* amorphous In-Ga oxide (In:Ga = 2:1), In atom (bonded to 5 O; 2.92 Å from the defect) at interstitial H (charge -1; as a hydroxyl; nearest metals Ga at 2.4 Å, In at 2.6 Å, In at 2.6 Å, Ga at 2.8 Å and In at 2.9 Å): LAK on r2SCAN geometries (remark: such values missed their lab check, which had only other elements; a learned potential made the glass; metals trap two of the electrons, and in HSE06 such forms are almost never as stable as charge +1) quadrupole coupling C_Q of ¹¹⁵In 146 MHz
* Si-O hydrolysis aided by H2PO4⁻ (aqueous, SiO2 modeled as the cluster Si(OH)F2-OSiH3), plus 3 explicit H2O, etchant conc. 1 M, proceeding associatively: r2SCAN-D4/SMD//B3LYP-D4 (remark: this method missed its lab check) Gibbs energy barrier at 25 °C (largest rise from the reactants or any minimum reached first) 34.3 kJ/mol, log10 of the Eyring rate per bond in s⁻¹ (25 °C, 1 mol/L of etchant) 6.8
* 6-cation-layer free-standing (10-10) slab of hexagonal wurtzite AlN (P63mc), 2×1 lateral supercell (A = 31 Å²), top and bottom surfaces each carrying 4 H2O: r2SCAN+rVV10 (remark: not checked against measurements) energy relative to the bulk wurtzite (P63mc) phase and free H2O at 0 K -410.5 meV per cation
* titanium substituting for indium together with added hydrogen near the amorphous HfO2/amorphous In2O3 interface, 3.0 Å into the a-In2O3 from interface 1: HSE06 (remark: one site in one model; the glass itself may hold the carrier; this method missed its lab check) transition level above valence band of amorphous In2O3 (+4/+2) 1.30 eV